DFT results

Calculations on the etch step (*Si)3SiH + MeOH(g) → (*Si)3Si(OCH3) + H2(g) (MeOH replacing H) on Si(111) with one H bonded to every outermost Si atom (lateral cell area of 1.15 nm²) with transition-state theory on r²SCAN+rVV10 (remark: this method missed its lab check on barriers) yield a log10 of the rate per vacant site in s⁻¹ for barrier crossing from the gas phase, 1 Torr and 25 °C of -18.9, a log10 of the rate per vacant site in s⁻¹ for barrier crossing from the gas phase, 1 Torr and 250 °C of -10.2, a log10 of the rate per vacant site in s⁻¹ for barrier crossing from the gas phase, 1 Torr and 600 °C of -5.3, a log10 of the rate coefficient in s⁻¹ for crossing the activation barrier from the adsorbed state, 25 °C of -11.2 and a log10 of the rate coefficient in s⁻¹ for crossing the activation barrier from the adsorbed state, 250 °C of -1.6.

Calculations on the reaction Si2H6(g) → SiH3* + SiH3* (dissociative adsorption) at the two atoms of one dimer (bare Ge and bare Ge) on otherwise H-saturated Ge(001)(2×1) (2.56 nm² slab cell) with transition-state theory on rev-vdW-DF2//r²SCAN+rVV10 (remark: r2SCAN+rVV10 missed its lab check on barriers) yield a log₁₀ of the rate of crossing the barrier from the gas, per free site, in s⁻¹, at p = 1 Torr and T = 300 °C of 0.9, a log₁₀ of the rate of crossing the barrier from the gas, per free site, in s⁻¹, at p = 1 Torr and T = 400 °C of 1.0, a log₁₀ of the rate of crossing the barrier from the gas, per free site, in s⁻¹, at p = 1 Torr and T = 500 °C of 1.1, a lg(k/s⁻¹), adsorbed state → TS, at 300 °C of 8.3, a lg(k/s⁻¹), adsorbed state → TS, at 400 °C of 8.8 and a lg(k/s⁻¹), adsorbed state → TS, at 500 °C of 9.2.

With transition-state theory on r²SCAN+rVV10, we obtain for the ligand transfer F* + SiCl2(CH3)2 → Cl* + SiFCl(CH3)2, which hands Cl to a top Al atom (originally bonded to 2 O and 2 F) on fluorinated α-Al$_{2}$O$_{3}$ (0001) surface with an F coverage of 10.2 nm⁻² (lateral cell area of 1.37 nm²) (remark: this method missed its lab check on barriers; the starting site has a lower form) a log10 of the rate per vacant site in s⁻¹ for barrier crossing from the gas phase, 1 Torr and 150 °C of 1.4, a log10 of the rate per vacant site in s⁻¹ for barrier crossing from the gas phase, 1 Torr and 250 °C of 1.2, a log10 of the rate per vacant site in s⁻¹ for barrier crossing from the gas phase, 1 Torr and 350 °C of 1.1, a log10 of the rate coefficient in s⁻¹ for crossing the activation barrier from the adsorbed state, 150 °C of 6.1, a log10 of the rate coefficient in s⁻¹ for crossing the activation barrier from the adsorbed state, 250 °C of 7.3 and a log10 of the rate coefficient in s⁻¹ for crossing the activation barrier from the adsorbed state, 350 °C of 8.1.

With transition-state theory on r²SCAN+rVV10, we obtain for the etch step (*O)2SiF2 + HCl(g) → (*O)SiClF2 + *OH (HCl breaking the Si-O back bond; once the site has reacted with 1 HF) on (101) face of low cristobalite (SiO$_{2}$) bearing 4.9 F atoms per nm² (periodic slab with a lateral area of 1.63 nm²) (remark: this method missed its lab check on barriers) a base-10 logarithm of the reaction rate in s⁻¹ per unoccupied site, starting from the gaseous reactant at 1 Torr and 25 °C of -17.8, a base-10 logarithm of the reaction rate in s⁻¹ per unoccupied site, starting from the gaseous reactant at 1 Torr and 250 °C of -9.2, a base-10 logarithm of the reaction rate in s⁻¹ per unoccupied site, starting from the gaseous reactant at 1 Torr and 600 °C of -4.5, a log₁₀[k(25 °C)/s⁻¹] for reaction from the adsorbed complex of -12.3 and a log₁₀[k(250 °C)/s⁻¹] for reaction from the adsorbed complex of -2.5.

Calculations on the etch step *HfBr + HBr(g) → *HfBr-Br + H (on 1 O) (HBr splitting its H-Br bond; once the site has reacted with 1 HBr) on bare amorphous HfO$_{2}$ surface (lateral cell area of 1.19 nm²) with transition-state theory on HSE06-D3(BJ)//r²SCAN+rVV10 (remark: not checked against measurements; a barrierless path may exist; a lower path may exist; one patch of a glass that a learned potential made) yield a log10 of the rate per vacant site in s⁻¹ for barrier crossing from the gas phase, 1 Torr and 250 °C of 1.3, a log10 of the rate per vacant site in s⁻¹ for barrier crossing from the gas phase, 1 Torr and 600 °C of 1.4, a log10 of the rate coefficient in s⁻¹ for crossing the activation barrier from the adsorbed state, 25 °C of -1.0, a log10 of the rate coefficient in s⁻¹ for crossing the activation barrier from the adsorbed state, 250 °C of 4.4 and a log10 of the rate coefficient in s⁻¹ for crossing the activation barrier from the adsorbed state, 600 °C of 7.3.

Calculations on the ligand transfer F* + TiCl4 → Cl* + TiFCl3, which hands Cl to a top Al atom (originally bonded to 6 F) on (01$\bar{1}$2) surface of α-AlF$_{3}$ at its hexacoordinate site (lateral cell area of 1.92 nm²) with transition-state theory on RPBE//r²SCAN+rVV10 (remark: r2SCAN+rVV10 missed its lab check on barriers; a higher saddle may lie on the way; a lower path may exist; the products lie above the transition state) yield a log10 of the rate per vacant site in s⁻¹ for barrier crossing from the gas phase, 1 Torr and 250 °C of -9.4 and a log10 of the rate per vacant site in s⁻¹ for barrier crossing from the gas phase, 1 Torr and 350 °C of -7.7.

With transition-state theory on RPBE//r²SCAN+rVV10, we obtain for the reaction N-H* + SiH2I2 → N-SiH2I* + HI (first ligand exchange) on (0001) surface of β-Si$_{3}$N$_{4}$ covered by 6.0 NH$_{2}$ and 6.0 NH per nm² (1.50 nm² slab cell) (remark: r2SCAN+rVV10 missed its lab check on barriers; the products lie above the transition state) a log₁₀ of the rate of crossing the barrier from the gas, per free site, in s⁻¹, at p = 1 Torr and T = 100 °C of -9.6, a log₁₀ of the rate of crossing the barrier from the gas, per free site, in s⁻¹, at p = 1 Torr and T = 200 °C of -7.7, a log₁₀ of the rate of crossing the barrier from the gas, per free site, in s⁻¹, at p = 1 Torr and T = 300 °C of -6.5 and a log₁₀ of the rate of crossing the barrier from the gas, per free site, in s⁻¹, at p = 1 Torr and T = 400 °C of -5.6.

With transition-state theory on RPBE//r²SCAN+rVV10, we obtain for the reaction SiH4(g) → SiH3* + H* (dissociative adsorption; SiH3 goes to the C atom and H to the Si atom) at an atom of a step's edge and a top atom bonded to it (bare Si and bare C) on otherwise hydrogen-terminated 4H-SiC(000$\bar{1}$) surface with steps one bilayer high (2.62 nm² slab cell) (remark: r2SCAN+rVV10 missed its lab check on barriers) a log₁₀ of the rate of crossing the barrier from the gas, per free site, in s⁻¹, at p = 1 Torr and T = 1100 °C of 0.9, a log₁₀ of the rate of crossing the barrier from the gas, per free site, in s⁻¹, at p = 1 Torr and T = 1350 °C of 1.2 and a log₁₀ of the rate of crossing the barrier from the gas, per free site, in s⁻¹, at p = 1 Torr and T = 1600 °C of 1.5.

With transition-state theory on r²SCAN+rVV10, we obtain for the etch step (*Ge)(*GeCl)(*Si)SiCl + HCl(g) → (*Ge)(*GeCl)SiCl2 + *SiH (HCl breaking the Si-Si back bond) on (100)-(2×1) Si$_{0.5}$Ge$_{0.5}$ with one Cl on each dimer atom (lateral cell area of 1.22 nm²) (remark: this method missed its lab check on barriers; one random arrangement of the alloy) a log10 of the rate per vacant site in s⁻¹ for barrier crossing from the gas phase, 1 Torr and 25 °C of -21.4, a log10 of the rate per vacant site in s⁻¹ for barrier crossing from the gas phase, 1 Torr and 250 °C of -11.0, a log10 of the rate per vacant site in s⁻¹ for barrier crossing from the gas phase, 1 Torr and 600 °C of -5.3, a log10 of the rate coefficient in s⁻¹ for crossing the activation barrier from the adsorbed state, 25 °C of -15.0 and a log10 of the rate coefficient in s⁻¹ for crossing the activation barrier from the adsorbed state, 250 °C of -3.7.

Calculations on the ligand transfer F* + SnCl4 → Cl* + SnFCl3, which hands Cl to a top Zn atom (originally bonded to 4 F and 1 O) on surface-fluorinated wurtzite ZnO(10$\bar{1}$0), θ(F) = 11.9 nm⁻² (lateral cell area of 1.34 nm²) with transition-state theory on RPBE//r²SCAN+rVV10 (remark: r2SCAN+rVV10 missed its lab check on barriers; a higher saddle may lie on the way; much of the barrier may be the way back from a partly reacted state; the products lie above the transition state; the surface is metastable, as it has a lower form) yield a log10 of the rate per vacant site in s⁻¹ for barrier crossing from the gas phase, 1 Torr and 150 °C of -17.3, a log10 of the rate per vacant site in s⁻¹ for barrier crossing from the gas phase, 1 Torr and 250 °C of -13.9 and a log10 of the rate per vacant site in s⁻¹ for barrier crossing from the gas phase, 1 Torr and 350 °C of -11.6.

Calculations on the reaction O-SnMe3* + H2O → O-SnMe2(OH)* + CH4 (co-reactant's ligand exchange; following O-H* + SnMe4 → O-SnMe3* + CH4; the grafted Sn is bonded to one O of the surface) on amorphous InGaZnO4 with 6.9 OH per nm² (1.16 nm² cell) with transition-state theory on ωB97M-V//r²SCAN+rVV10 (remark: r2SCAN+rVV10 missed its lab check on barriers; a lower path may exist; one patch of a glass that a learned potential made) yield a log₁₀ of the rate of crossing the barrier from the gas, per free site, in s⁻¹, at p = 1 Torr and T = 100 °C of -11.6, a log₁₀ of the rate of crossing the barrier from the gas, per free site, in s⁻¹, at p = 1 Torr and T = 200 °C of -8.8, a log₁₀ of the rate of crossing the barrier from the gas, per free site, in s⁻¹, at p = 1 Torr and T = 300 °C of -7.0, a log₁₀ of the rate of crossing the barrier from the gas, per free site, in s⁻¹, at p = 1 Torr and T = 400 °C of -5.6, a lg(k/s⁻¹), adsorbed state → TS, at 100 °C of -10.7 and a lg(k/s⁻¹), adsorbed state → TS, at 200 °C of -5.8.

With transition-state theory on ωB97M-V//r²SCAN+rVV10, we obtain for the reaction AlCl3(g) + H* → AlCl2* + HCl(g) (exchange with a surface group; the molecule's Cl atom bonds to the surface group's H atom, and the rest of the molecule stays on the surface) at a surface Al atom on hydrogen-covered AlN(0001) (0.75 ML H coverage, 1.00 nm² surface cell) (remark: not checked against measurements; a higher saddle may lie on the way; a lower path may exist; the barrier may be largely the molecule's release from another site) a log₁₀ of the rate of crossing the barrier from the gas, per free site, in s⁻¹, at p = 1 Torr and T = 1100 °C of 1.1, a log₁₀ of the rate of crossing the barrier from the gas, per free site, in s⁻¹, at p = 1 Torr and T = 1350 °C of 1.3, a log₁₀ of the rate of crossing the barrier from the gas, per free site, in s⁻¹, at p = 1 Torr and T = 1600 °C of 1.5, a lg(k/s⁻¹), adsorbed state → TS, at 1100 °C of 2.3, a lg(k/s⁻¹), adsorbed state → TS, at 1350 °C of 4.1 and a lg(k/s⁻¹), adsorbed state → TS, at 1600 °C of 5.4.

With transition-state theory on HSE06-D3(BJ)//r²SCAN+rVV10, we obtain for the reaction SiHCl3(g) → SiHCl2* + Cl* (dissociative adsorption) at the two atoms of one dimer (bare Si and bare Si) on Si$_{0.75}$Ge$_{0.25}$(001) 2×1 surface with spectator H adatoms away from the reaction site, its in-plane lattice fixed to that of Si (−1.0% strain) (2.36 nm² slab cell) (remark: r2SCAN+rVV10 missed its lab check on barriers; one random arrangement of the alloy) a log₁₀ of the rate of crossing the barrier from the gas, per free site, in s⁻¹, at p = 1 Torr and T = 400 °C of 3.1, a log₁₀ of the rate of crossing the barrier from the gas, per free site, in s⁻¹, at p = 1 Torr and T = 600 °C of 2.8, a log₁₀ of the rate of crossing the barrier from the gas, per free site, in s⁻¹, at p = 1 Torr and T = 800 °C of 2.6, a log₁₀ of the rate of crossing the barrier from the gas, per free site, in s⁻¹, at p = 1 Torr and T = 1000 °C of 2.4, a lg(k/s⁻¹), adsorbed state → TS, at 400 °C of 10.7 and a lg(k/s⁻¹), adsorbed state → TS, at 600 °C of 10.9.

Calculations on the etch step CH3Cl(g) → CH3 (on 1 Ni) + Cl (on 1 Ni) (CH3Cl breaking its C-Cl bond) on clean NiO(100) surface (lateral cell area of 1.38 nm²) with transition-state theory on RPBE//r²SCAN+rVV10 (remark: not checked against measurements; a structure isn't fully relaxed; its electronic state is in doubt; no Hubbard U) yield a log10 of the rate per vacant site in s⁻¹ for barrier crossing from the gas phase, 1 Torr and 25 °C of -23.2, a log10 of the rate per vacant site in s⁻¹ for barrier crossing from the gas phase, 1 Torr and 250 °C of -11.6 and a log10 of the rate per vacant site in s⁻¹ for barrier crossing from the gas phase, 1 Torr and 600 °C of -5.1.

Calculations on the reaction SiH3CH3(g) → SiH2CH3* + H* (dissociative adsorption) at the two atoms of one dimer (bare Si and bare Si) on clean Si(001)-2×1 with a single Sb atom immediately beneath the site (2.36 nm² slab cell) with transition-state theory on HSE06-D3(BJ)//r²SCAN+rVV10 (remark: r2SCAN+rVV10 missed its lab check on barriers; its electronic state is in doubt) yield a log₁₀ of the rate of crossing the barrier from the gas, per free site, in s⁻¹, at p = 1 Torr and T = 400 °C of 3.9, a log₁₀ of the rate of crossing the barrier from the gas, per free site, in s⁻¹, at p = 1 Torr and T = 600 °C of 3.4, a log₁₀ of the rate of crossing the barrier from the gas, per free site, in s⁻¹, at p = 1 Torr and T = 800 °C of 3.2, a log₁₀ of the rate of crossing the barrier from the gas, per free site, in s⁻¹, at p = 1 Torr and T = 1000 °C of 3.0, a lg(k/s⁻¹), adsorbed state → TS, at 400 °C of 9.5 and a lg(k/s⁻¹), adsorbed state → TS, at 600 °C of 10.1.

With transition-state theory on rev-vdW-DF2//r²SCAN+rVV10, we obtain for the reaction PH3(g) + CH3* → PH2* + CH4(g) (exchange with a surface group; the molecule's H atom bonds to the surface group's C atom, and the rest of the molecule stays on the surface) at a surface Al atom on otherwise uncovered (110) surface of AlAs (As-H at a neighbouring site, 1.36 nm² periodic surface cell) (remark: not checked against measurements) a log₁₀ of the rate of crossing the barrier from the gas, per free site, in s⁻¹, at p = 1 Torr and T = 400 °C of 0.7, a log₁₀ of the rate of crossing the barrier from the gas, per free site, in s⁻¹, at p = 1 Torr and T = 550 °C of 0.9, a log₁₀ of the rate of crossing the barrier from the gas, per free site, in s⁻¹, at p = 1 Torr and T = 700 °C of 1.1, a lg(k/s⁻¹), adsorbed state → TS, at 400 °C of 4.4, a lg(k/s⁻¹), adsorbed state → TS, at 550 °C of 5.8 and a lg(k/s⁻¹), adsorbed state → TS, at 700 °C of 6.7.